First-principles data

a mean-field microkinetic model on r2SCAN+rVV10//rev-vdW-DF2 (worse than guessing on published processes) gives thermally driven atomic layer deposition of NiSi on (111)-oriented, Ni/Si-terminated NiSi via successive Ni(acac)2, SiH4 and H2 doses (doses: 10 Pa for 2 s then 100 Pa for 10 s then 100 Pa for 10 s, with 5 s purges, acac: acetylacetonate) (remark: this model missed its lab check; growth from the precursor alone may be false; the model has no sink for the precursor's carbon, so any that stays limits growth; saturation is unsure, as dense layers rebuild the surface; no growth of NiSi, with solid SiO2 favoured; that may be false, as this functional puts deposition too far uphill; not yet steady) a net Ni growth per cycle (300 °C) of 0.00 atoms/nm² and a net Si growth per cycle (300 °C) of 0.0090 atoms/nm². a mean-field microkinetic model on optB88-vdW//rev-vdW-DF2 (worse than guessing on published processes) gives thermal ALD of Ni2Si on Ni-terminated δ-Ni2Si(100) (b < a < c setting) using a Ni(CH2CHCH2)2/SiHCl3/H2 pulse sequence (doses: 10 Pa for 2 s then 100 Pa for 10 s then 100 Pa for 10 s, with 5 s purges) (remark: this model missed its lab check; growth from the precursor alone may be false; the precursor already loosens a ligand as it lands; the model has no sink for the precursor's carbon, so any that stays limits growth; self-limited growth; the amount may depend on the film's assumed reach; growth that counts as self-limited may still rise with the dose) a net Ni growth per cycle (200 °C) of 7.3 atoms/nm² and a net Si growth per cycle (200 °C) of 3.6 atoms/nm². a mean-field microkinetic model on r2SCAN+rVV10//rev-vdW-DF2 (worse than guessing on published processes) gives thermally driven ALD of NiSi2 on (111)-oriented, Si-terminated NiSi2 with Ni(MeNC(Me)NMe)2 pulsed first, SiCl4 second and H2 third (doses: 10 Pa for 2 s then 100 Pa for 10 s then 100 Pa for 10 s, with 5 s purges, Me-amd: N,N'-dimethylacetamidinate) (remark: this model missed its lab check; growth from the precursor alone may be false; the precursor already loosens a ligand as it lands; the model has no sink for the precursor's carbon, so any that stays limits growth; saturation is unsure, as dense layers rebuild the surface; unlimited, CVD-like growth from an endless supply of gas, off the film's composition, with solid C favoured) a net Ni growth per cycle (400 °C) of 1.7 atoms/nm² and a net Si growth per cycle (400 °C) of 0.084 atoms/nm².